Compound, Symmetry, Case, Theory, Remark, Result
monoclinic HfSn2Se6, C2/m, -, PBE+D3(BJ), -, length of lattice vector a 13.67 Å; b-axis length 3.792 Å; unit-cell edge length c 9.084 Å; crystallographic density Dx 6.469 g/cc; average nearest-neighbour interatomic distance 2.699 Å; angle between the a and c axes of the conventional cell 104.0 deg
CoIr, P4/mmm, -, optB88-vdW, -, atomic volume 12.7 Å3/atom
monoclinic ZrSn2S6, C2/m, "ultrathin sheet, 2 monolayers", r2SCAN+D3(BJ), -, conduction band minimum below the vacuum level 5.68 eV
orthorhombic MnFeCo2 (010) surface, Immm, 4.1 Å slab, PBEsol, doubtful: it includes the strain energy of another functional's geometry, surface energy 2.79 J m-2
AlB2-type lutetium disilicide, -, "neutral missing Si atom, 36-atom simulation cell", optB88-vdW, -, DOS within ~0.4 eV of EF 0.455 states/eV per atom
zinc-blende AlAs, F-43m, "(110) surface, 6.1 Å film", PBE, -, surface energy 0.76 J m-2
orthorhombic Ta3WMo2, Amm2, "substitutional Ag impurity at the Mo site (14-fold site), doped with 12.5% silver", r2SCAN, -, length of lattice vector a 3.219 Å; b-axis length 4.620 Å; unit-cell edge length c 13.55 Å; average distance from the impurity site to the 14 nearest atoms 2.979 Å; relative change in mean atomic volume 0.391 %
monoclinic Ge4SnSiN8, Pm, -, vdW-DF-cx, doubtful, hole effective mass (harmonic mean over directions) 1.694 m₀
trigonal ordered TaSe1.5Te0.5, P3m1, "substitutional Bi impurity at the Se site (site 2 of 6), 1/18 substitution", LDA, -, DOS within ~0.4 eV of EF 0.594 states/eV per atom
orthorhombic Au2PbP2, Cmcm, -, LAK, -, DOS within ~0.4 eV of EF 0.308 states/eV per atom
rhombohedral TiNiSi4, R-3m, -, PBEsol, -, length of lattice vector a 3.642 Å; unit-cell edge length c 22.63 Å; crystallographic density Dx 4.195 g/cc; average nearest-neighbour interatomic distance 2.352 Å; minimum nearest-neighbour distance 2.283 Å
monoclinic Y2Sc3InN6, C2/m, "neutral missing Sc atom (site 1 of 2), 24-atom simulation cell", PBE0, "doubtful: the moment doesn't fit the electron count, so bands are partly filled on this k-mesh", theoretical largest eigenvalue gap in the neighborhood of the Fermi level 1.130 eV; theoretical energy gap between occupied and unoccupied states 0.000 eV; cell spin magnetic moment 1.333 μ_B; maximum local spin moment 0.353 μ_B
orthorhombic ordered Zr0.5Ti0.5Si2 (110) surface, F222, 8.5 Å slab, PBEsol, -, DOS within ~0.2 eV of EF 0.627 states/eV per atom
tetragonal SrPd2PAs, P4mm, -, PBE, -, formation energy per atom -0.78 eV atom⁻¹
Cs3KPb2O6, Pm, -, SevenNet-0 (machine-learned potential), doubtful: the cell and its end members may not have kept one structure, mixing energy relative to Cs2PbO3 and K2PbO3 in the Cmcm structure 2.666 meV per atom
alpha-trisilicon tetranitride, -, "substitutional O impurity at the N site (site 2 of 4), 1/16 substitution", SevenNet-l3i5 (machine-learned potential), -, substitution energy E_sub -0.66 eV
InAl2P3, -, "(010)-oriented slab, around 12 Å thick, {110} surface in the parent cubic setting", HSE06@PBE, -, conduction band minimum below the vacuum level 4.18 eV
ordered AlTe0.5Se0.5, -, "neutral missing Te atom in a sheet, 36-atom simulation cell", PBEsol, -, theoretical largest eigenvalue gap in the neighborhood of the Fermi level 1.123 eV; theoretical energy gap between occupied and unoccupied states 1.123 eV
orthorhombic AgInBi (100) surface, Imm2, 8.0 Å slab, RPBE, -, DOS within ~0.2 eV of EF 0.373 states/eV per atom
BiSbI6, R3, "sheet, 3 layers", HSE06@PBE, -, theoretical minimum direct energy gap 2.788 eV
trigonal HfZr2S6, P-3m1, -, r2SCAN, -, atomic volume 19.5 Å3/atom
orthorhombic platinum monosilicide (010) surface, -, 7.2 Å slab, MACE-MPA-0 (machine-learned potential), -, surface energy 1.46 J m-2
HfSTe, P3m1, "sheet, 5 layers", PBE+D3(BJ), -, DOS within ~0.2 eV of EF 0.221 states/eV per atom
trigonal MnHgSSe (11-20) surface, P3m1, 8.3 Å slab, PBEsol, -, conduction band minimum below the vacuum level 4.65 eV